{"formula": "Ni2FeS4", "sg": "No. 227", "case": "same cell size and shape as FeCr2S4", "xc": "DFT-PBEsol", "average Ni-site bond length (6 nearest neighbors) [angstrom]": 2.345}
{"formula": "Ni5CaSe6", "sg": "No. 12", "xc": "DFT-r2SCAN", "average Ni-site bond length (6 nearest neighbors) [angstrom]": 2.527}